Calculated properties

Calculations on orthorhombic PdTl2Se2 (space group Pbam, orthorhombic) with r²SCAN+rVV10 yield a resistivity times mean free path along worst axis of 433 ×10⁻¹⁶ Ω m².
Calculations on orthorhombic SnCuLaSe2S (space group Cmcm, orthorhombic) with r²SCAN shifted to the HSE06 gap yield a refractive index at long wavelengths of 3.10, an electronic permittivity of 9.58, a refractive index at 589 nm of 3.71, a birefringence at long wavelengths of 0.217, a birefringence at 589 nm of 0.386 and an onset of direct absorption at 1 per μm of 2.07 eV.
Calculations on Rb2Zn2F7 (space group Cmmm) with r2SCAN yield a nearest neighbours (Zn–F) of 1.85 Å and a nearest neighbours (Rb–F) of 2.92 Å.
With r²SCAN shifted to the HSE06 gap, we obtain for rhombohedral InAl3B4O12 (space group R32, rhombohedral) a refractive index at long wavelengths of 1.74, an electronic permittivity of 3.02, a refractive index at 589 nm of 1.76, a birefringence at long wavelengths of 0.074, a birefringence at 589 nm of 0.078 and a Abbe number of 63.
With HSE06, we obtain for tetragonal WBaS4 (space group I41/a, tetragonal) a calculated band gap of 2.27 eV.
Calculations on CuCrO3 (space group P-1) with r²SCAN+U yield a nearest neighbours (Cr–O) of 1.77 Å and a nearest neighbours (Cu–O) of 1.93 Å.
Calculations on luzonite-type Ga3InAs4 with r²SCAN+rVV10 yield an elastic constant (C11) of 108 GPa, an elastic constant (C12) of 51.4 GPa and an elastic constant (C44) of 52.6 GPa.
With r2SCAN, we obtain for hexagonal Zn5Au3Ag (space group P63/mcm, hexagonal) an interband ε2 (3 eV) of 7.7 and an interband ε2 (5 eV) of 3.1.